Computed values

crystal	space group	system	functional	remark	result	experimental value
Y4AlInN6	Pmmm	1 + 1 superlattice	SevenNet-l3i5 (machine-learned potential)	-	formation energy -1.18 eV/atom	-
Ag4TiS4	I-42m	-	LDA	doubtful: it relaxed to a cell whose proportions differ from the given one's by over 8%	average volume per atom 18.9 Å^3/atom	-
Cu2ScAlO4	P-3m1	1 + 1 superlattice	MACE-MPA-0 (machine-learned potential)	-	elastic-constant Debye temperature TD 479.6 K	-
MgCdZn2S3Te	Pmm2	2 + 2 superlattice	GGA-PBE	-	crystallographic density Dx 4.152 g/cm³; mean nearest-neighbour distance 2.463 Å; lattice parameter along the a axis 4.091 Å; cell length b 4.136 Å; cell length c 23.23 Å; average distance between Cd and its 4 nearest neighbours 2.625 Å	-
Ga2ScAlAs4	Pc	2 + 2 superlattice	LDA	doubtful	hole effective mass mh* harmonically averaged over directions 0.156 m_e	-
Ta2NbC3	P-62m	-	GGA-PBEsol	-	electronic density of states near the Fermi level (within about 0.4 eV) 0.740 states/eV per atom	-
CdAs2	I4_122	-	HSE03	-	calculated energy band gap 0.78 eV	band gap 1.0 eV (298 K)
MoSTe	-	2D sheet, two layers, parallel, S over Te	optB88-vdW	-	adhesion energy between the two layers 0.340 J/m2	-
PtSSe	-	sheet, two layers, parallel, Se over Se	LDA	-	calculated energy band gap 0.32 eV	-
Ga3SbAs2	P3m1	-	GGA-PBE	-	lattice parameter along the a axis 4.181 Å; cell length c 10.24 Å; crystallographic density Dx 5.149 g/cm³; mean nearest-neighbour distance 2.518 Å; average distance between Ga and its 4 nearest neighbours 2.562 Å	-
ordered Cs0.5Rb0.5O	Pmmm	2 + 2 superlattice	MACE-MPA-0+D3(BJ) (machine-learned potential)	-	average volume per atom 24.8 Å^3/atom	-
ordered InTe0.5Se0.5	-	2D sheet, two layers, turned 180°, Se over In	optB88-vdW	-	calculated lowest direct bandgap 0.779 eV	-
ZrSnO4	P2_1/c	-	GGA-PBEsol	-	average volume per atom 12.4 Å^3/atom	-
Cs2V2I3Br3	P-6m2	1 + 1 superlattice	r²SCAN+rVV10	-	largest local magnetic moment (spin contribution) 2.650 μB	-
KNaAu2	P4/mmm	-	MACE-MPA-0 (machine-learned potential)	-	VRH shear modulus G 9.76 GPa; Young's modulus (Voigt–Reuss–Hill average) 25.14 GPa; elastic stiffness constant C11 22.15 GPa; elastic stiffness constant C12 16.83 GPa; elastic stiffness constant C13 15.15 GPa; elastic stiffness constant C33 46.58 GPa	-
GaS	-	2D sheet, two layers, parallel, S over S	LDA	-	calculated energy band gap 2.14 eV	-
BaSrTi2O6	P4mm	2 + 2 superlattice	rigid-ion Morse (force field)	doubtful	average volume per atom 12.5 Å^3/atom	-
Mn2Ni2SeSTe2	P3m1	1 + 1 superlattice	revTPSS	doubtful	magnetic moment 0.77 Bohr magnetons per atom	-
Ge2SnSiO8	P1	1 + 1 superlattice	HSEsol	-	calculated energy band gap 4.83 eV	-
Ga4SbPAs2	Pm	1 + 1 superlattice	GGA-PBEsol	-	average volume per atom 23.4 Å^3/atom	-
In3GaAl2Sb3As3	Pm	2 + 2 superlattice	GGA-PBEsol	-	average distance between Sb and its 4 nearest neighbours 2.730 Å; average distance between As and its 4 nearest neighbours 2.572 Å	-
SrZnNF	P4/nmm	-	PET-MAD-S 1.6 (machine-learned potential)	-	elastic stiffness constant C44 15.36 GPa; maximum phonon frequency at Γ (simulation cell) 441.5 cm⁻¹; ν_VRH 0.345; longitudinal wave velocity of the polycrystalline aggregate 4.799 km/s; polycrystalline transverse sound velocity 2.335 km/s; elastic-constant Debye temperature TD 322.2 K	-
BaSrMnWO6	R-3m	2 + 2 superlattice	GGA-PBEsol	-	average volume per atom 13.0 Å^3/atom	-
AlInPBr	Pm	2 + 2 superlattice	GGA-PBEsol	-	crystallographic density Dx 4.255 g/cm³; mean nearest-neighbour distance 2.508 Å; lattice parameter along the a axis 4.623 Å; cell length b 3.964 Å; cell length c 10.76 Å; conventional unit-cell parameter β 90.46 °	-
polar orthorhombic HfO2	Pca2_1	-	HSE06@PBE	-	calculated energy band gap 6.30 eV	HfO2 (monoclinic, P21/c): band gap 6.0 eV (approximate)
Mg2Zn2S3Te	Pmm2	-	GGA-PBE	-	average volume per atom 23.9 Å^3/atom	-
MgSnO3	Cm	-	rigid-ion Morse (force field)	-	average volume per atom 11.2 Å^3/atom	-
LaGdPt2Bi2	P-4m2	1 + 1 superlattice	GGA-PBE	-	crystallographic density Dx 11.25 g/cm³; mean nearest-neighbour distance 2.968 Å; lattice parameter along the a axis 4.867 Å; cell length c 6.881 Å; average distance between Gd and its 4 nearest neighbours 2.943 Å; average distance between La and its 4 nearest neighbours 3.018 Å	-
Mo2W2S4Se3Te	Pm	1 + 1 superlattice	PET-OMAD-S+D3(BJ) (machine-learned potential)	-	bulk modulus B0 76 GPa	-
WSTe	-	2D sheet	optB86b-vdW	doubtful	valence band maximum below the vacuum level 4.50 eV	-
BiSbSe2Te	-	2D sheet	PBE0@PBE	-	calculated lowest direct bandgap 2.347 eV	-
MoTe2	-	sheet	HSE	-	valence band maximum below the vacuum level 5.22 eV	-